{"formula": "Ga-for-Si substitution at plane 3, site 2 (4-fold coordinated by Si) in a-Ti0.50Si0.50-on-Si contact sample 1", "xc": "r2SCAN (our DFT code, on VASP's structure)", "segregation energy from the bulk [eV]": -0.57, "shift of the electron barrier [eV]": 0.350}
{"formula": "arsenic interstitial at site 1 (1 Ti, 3 Ge and 4 Si neighbours) in an amorphous Ti0.50(Si,Ge)0.50 contact layer on Si0.5Ge0.5 (sample 14)", "xc": "HSE06+SOC", "segregation energy from the bulk [eV]": 1.54, "shift of the electron barrier [eV]": 0.01}
{"formula": "boron substituted for silicon at site 5 (next to 1 Ti and 4 Si) in atomic layer 1 of wide sample 6 of an amorphous Ti0.50Si0.50 contact on silicon", "xc": "r2SCAN (VASP, relaxed, k points: 3)", "segregation energy from the bulk [eV]": -0.57, "shift of the electron barrier [eV]": 0.069, "volume added by the dopant [Å³]": -10.6}
{"formula": "wide sample 10 of the Si0.5Ge0.5/amorphous Ti0.50(Si,Ge)0.50 interface with P in place of Si at site 1 of layer 3 (surrounded by 1 Ge and 3 Si)", "xc": "r2SCAN (VASP, unrelaxed, cells: 2, k points: 2)", "segregation energy from the bulk [eV]": -0.73, "shift of the electron barrier [eV]": -0.330}
{"formula": "S-doped a-Ti0.50(Si,Ge)0.50/Si0.5Ge0.5 contact (sample 4, dopant on Ge site 3 in plane 5, with 1 Ge and 3 Si neighbors)", "xc": "HSE06+SOC", "segregation energy from the bulk [eV]": -0.49, "shift of the electron barrier [eV]": -0.572}
{"formula": "substitutional Ga on Ge site 3, coordinated by 1 Ti, 2 Ge and 1 Si, in atomic layer 1 of the Si0.5Ge0.5/amorphous Ti0.33(Si,Ge)0.67 interface (sample 2)", "xc": "r2SCAN (our DFT code, unrelaxed, k points: 4)", "segregation energy from the bulk [eV]": -0.09, "shift of the electron barrier [eV]": 0.164}
{"formula": "a-Ti0.50Si0.50/Si contact with Si-site P in the film (wide sample #4, site #8, neighbors 4 × Ti, 5 × Si)", "xc": "HSE06 (VASP, unrelaxed)", "segregation energy from the bulk [eV]": -0.35, "shift of the electron barrier [eV]": 0.006}
{"formula": "As for Si in the film (site 13, with 6 Ti and 2 Si as neighbours) at a contact of amorphous Ti0.50Si0.50 on Si, sample 6", "xc": "HSE06 (VASP, unrelaxed, k points: 2)", "segregation energy from the bulk [eV]": -0.8, "shift of the electron barrier [eV]": -0.011}
{"formula": "substitutional B on Si site 1 (1 Ge and 3 Si neighbors) in layer 2 of the a-Ti0.50(Si,Ge)0.50/Si0.5Ge0.5 interface (sample 13)", "xc": "HSE06 (VASP, unrelaxed, k points: 2)", "segregation energy from the bulk [eV]": -0.27, "shift of the electron barrier [eV]": 0.320}
{"formula": "Sb dopant occupying Si site 3 in plane 1 of an amorphous Co0.50Si0.50 contact to Si (4 Co and 2 Si nearest neighbors, sample 2)", "xc": "HSE06+SOC", "segregation energy from the bulk [eV]": -1.04, "shift of the electron barrier [eV]": -0.260}
{"formula": "substitutional Sb on Si site 1 (3 Ge and 1 Si neighbors) in layer 1 of the a-Ti0.50(Si,Ge)0.50/Si0.5Ge0.5 interface (sample 15)", "xc": "HSE06+SOC", "segregation energy from the bulk [eV]": -1.26, "shift of the electron barrier [eV]": -0.380}
{"formula": "B_i in the a-Ti0.50Ge0.50 layer of a contact to Ge (site 1, coordination 3 Ti + 5 Ge, sample 2)", "xc": "r2SCAN (VASP, relaxed, k points: 4)", "segregation energy from the bulk [eV]": 0.33, "shift of the electron barrier [eV]": 0.07, "volume added by the dopant [Å³]": 5.49}
{"formula": "Sn-for-Si substitution at plane 5, site 1 (4-fold coordinated by Si) in a-Mo0.33Si0.67-on-Si contact sample 3", "xc": "r2SCAN (VASP, relaxed, k points: 4, spin orbit: False)", "segregation energy from the bulk [eV]": 0.1, "shift of the electron barrier [eV]": -0.03, "volume added by the dopant [Å³]": 7.41}
{"formula": "Sn_i in the a-Ti0.50Si0.50 layer of a contact to Si (site 1, coordination 4 Ti + 5 Si, sample 23)", "xc": "r2SCAN (our DFT code, unrelaxed, spin orbit: False)", "segregation energy from the bulk [eV]": 0.88, "shift of the electron barrier [eV]": -0.174}